Simulation summary

Task: estimate the rev-vdW-DF2//r2SCAN+rVV10 result for the etch step (*O)3Si(CH3) + HF(g) + NH3(g) → (*O)2SiF(CH3) + *OH + NH3(g) (HF breaking the Si-O back bond, with NH3 as the proton's relay) on α-cristobalite SiO2(101) with 4.9 Si-CH3 per 100 Å² (simulation box with 1.63 nm² in-plane area) (remark: not checked against measurements; a better way to the gas may need less).
Answer: desorption energy E_des of the volatile product 0.16 eV